Calculated properties

Q: What does r²SCAN give for CaMg$_8$ intermetallic (I4/mmm)?
A: The calculated electronic band gap is 0.0 eV.

Q: What does r2SCAN + SOC give for BaSnAs$_2$O$_8$ (C2/m)?
A: The valence-band spin splitting is 0.00 meV, the VB spin-splitting coefficient α is 0.00 eV Å, the SOC-induced conduction-band spin splitting is 0.00 meV and the spin-splitting coefficient α$_{CB}$ is 0.00 eV Å.

Q: What does r²SCAN give for α-ThSi2-type lanthanum digermanide?
A: The Ge NQCC (absolute value) is 49.6 MHz and the highest ν$_{NQR}$(Ge) is 8.26 MHz.

Q: What does r²SCAN give for terbium disulfide (TbS$_2$) (P4/nmm)?
A: The bulk elastic modulus is 99 GPa.

Task: estimate the r²SCAN result for Ca$_4$PtGe$_3$ (calcium platinum germanide) (Pmm2).
Answer: small-sphere absorption in water over the 400–700 nm range 15 μm²/μm³ and small-sphere absorption in water over the 700–1350 nm range 7.6 μm²/μm³

Task: estimate the r2SCAN+rVV10 result for Rb$_2$Ba$_3$Br$_8$ (rubidium barium bromide) (C2/m).
Answer: n(Rb 4p) per atom summed over filled states 6.0, occupied Rb 4p band center relative to the valence band maximum -8.78 eV, n(Ba 5p) per atom summed over filled states 6.0, occupied Ba 5p band center relative to the valence band maximum -10.78 eV, n(Br 4p) per atom summed over filled states 5.8 and occupied Br 4p band center relative to the valence band maximum -0.63 eV

Task: estimate the r2SCAN+rVV10 result for Na$_3$CeNp$_2$Se$_6$ (sodium cerium neptunium selenide) (C2/m).
Answer: ΔE$_f$ -1.8 eV per atom

Task: estimate the r²SCAN result for LaY$_2$In$_2$ intermetallic (Cmcm).
Answer: ⟨V$_{Bader}$⟩(La) 27.1 Å³, ⟨V$_{Bader}$⟩(Y) 22.8 Å³ and ⟨V$_{Bader}$⟩(In) 37.2 Å³

Q: What does HSE06 give for RaCoF$_4$ (radium cobalt fluoride) (P2$_1$)?
A: The calculated electronic band gap is 5.1 eV.

Task: estimate the r²SCAN result for CaPt3Si2 (C2/m).
Answer: n(Pt 5d) per atom summed over filled states 9.0, E$_F$-referenced center of mass of the occupied Pt 5d partial DOS -4.12 eV, n(Si 3p) per atom summed over filled states 3.0 and E$_F$-referenced center of mass of the occupied Si 3p partial DOS -4.32 eV

Task: estimate the r2SCAN+rVV10 result for C$_{12}$H$_8$N$_2$O$_4$S$_2$ (C2/c).
Answer: n(C 2p) per atom summed over filled states 2.8, occupied C 2p band center relative to the valence band maximum -4.71 eV, n(H 1s) per atom summed over filled states 0.7, occupied H 1s band center relative to the valence band maximum -5.77 eV, n(O 2p) per atom summed over filled states 4.4 and occupied O 2p band center relative to the valence band maximum -3.41 eV

Q: What does r²SCAN give for Er$_3$Na$_3$TeS$_8$ (R$\bar{3}$m)?
A: The cell volume per atom is 24 A^3/atom.